formula  space group  case  theory  remark  result
YTaNi<sub>2</sub>Sn<sub>2</sub>  R3m  -  DFT (LDA)  doubtful: it includes the strain energy of another functional's geometry  energy of formation -0.56 eV/atom
La<sub>2</sub>Co<sub>2</sub>NiPt  Pmma  ordered, space group Pmma, 0% unlike pairs  DFT-r2SCAN  -  net moment 0.49 μB/atom
Ga3Se2S  P3m1  -  rev-vdW-DF2  without LO-TO splitting  top optical phonon 330 cm-1
TaCo<sub>6</sub>Ti<sub>5</sub>  Cmmm  -  DFT-r2SCAN  -  density 7.907 g/cm³; mean distance to the nearest neighbour 2.588 Å; lattice constant a 4.242 Å; lattice constant b 12.72 Å; lattice constant c 6.022 Å; mean distance from the Ti site to its first shell of neighbours 2.691 Å
MnPd2Al4  R-3m  no spin  DFT-r2SCAN  doubtful: it includes the strain energy of another functional's geometry  energy relative to the ferromagnetic start 630.2 meV per Mn atom
La<sub>3</sub>RhSe<sub>2</sub>  I4/mmm  -  DFT-r2SCAN  -  energy of formation -1.74 eV/atom
C<sub>22</sub>H<sub>18</sub>B<sub>2</sub>  P2<sub>1</sub>/c  external pressure of 2 GPa  vdW-DF2  -  computed band gap 1.99 eV
CaCuFeGe2  I-4m2  +2.4% biaxial strain in the (001) plane, other dimensions held  PBEsol+DMFT  not the ground state  largest lasting moment of a d shell in the paramagnet 1.662 μB; largest instantaneous moment of a d shell 2.223 μB
CoReO4  Cmmm, No. 65  -  DFT-r2SCAN  -  volume 9.7 Å³/atom
K<sub>5</sub>H<sub>4</sub>Br  R-3m  -  vdW-DF  -  computed band gap 3.78 eV
Na<sub>4</sub>CdAs<sub>2</sub>  R-3m  (0001) biaxial strain, ε = +2.4%  DFT-PBEsol  -  volume 29.1 Å³/atom
La<sub>2</sub>Mn<sub>2</sub>O<sub>5</sub>  Pbam  cell parameters taken from La<sub>2</sub>Cu<sub>2</sub>O<sub>5</sub>  DFT-r2SCAN  -  mean distance to the nearest neighbour 2.071 Å; mean distance from the Mn site to its 4 nearest neighbours 1.962 Å
YLuO<sub>3</sub>  Pnma  (100) biaxial strain, ε = -1.5%  DFT-PBEsol  doubtful  mean electron mass 0.46 m_e
Ba<sub>2</sub>MnGa<sub>2</sub>O<sub>6</sub>  R-3m  external pressure of 5 GPa  DFT-PBEsol  -  largest spin moment on one atom 2.786 μB
BaRu<sub>2</sub>SiP  I4mm  under uniaxial strain of -2% in the [001] direction  CHGNet 0.3.0 (machine-learned potential)  -  energy relative to the unstrained cell 0.962 meV/atom; uniaxial stress, positive in tension -0.678 GPa
Nb3C  Cmcm  -  DFT-PBEsol  -  volume 14.0 Å³/atom
In<sub>2</sub>Ga<sub>2</sub>AlSb<sub>5</sub>  C222  -  DFT-HSE06  -  density 5.326 g/cm³; mean distance to the nearest neighbour 2.704 Å; lattice constant a 6.300 Å; lattice constant b 31.57 Å; lattice constant c 6.300 Å
MgZnHg2Te4  I-42m  +2% biaxial strain in the (001) plane  DFT-r2SCAN  -  computed smallest direct gap 0.747 eV
CsKIn<sub>2</sub>F<sub>6</sub>  R3  (10-10) biaxial strain, ε = +0.8%  DFT (LDA)  doubtful  hole mass (harmonic mean over directions) 1.676 m_e
1T-platinum(IV) sulfide  -  -  rVV10  -  mean electron mass 0.27 m_e
Sc4CSb2  I4/mmm  -  OFR2  -  density of states within about 0.2 eV of the Fermi level 0.913 states/eV per atom
CrSn  P2<sub>1</sub>2<sub>1</sub>2<sub>1</sub>  -  DFT-PBEsol  -  volume 17.3 Å³/atom
C<sub>20</sub>H<sub>16</sub>Br<sub>4</sub>FeS<sub>8</sub>Se<sub>8</sub>  P-1  -2.4% (010) biaxial strain, out-of-plane dimension fixed  HSE06+D3(BJ)  -  net moment 0.09 μB/atom
H<sub>2</sub>GaCl<sub>5</sub>  P1  -  DFT (LDA)  -  mean electron mass 0.93 m_e